Calculated properties

Within DFT-r2SCAN, CeFe2Ge2 (space group I4/mmm, no. 139) is found to have a magnetization M of 1.24 μB/atom.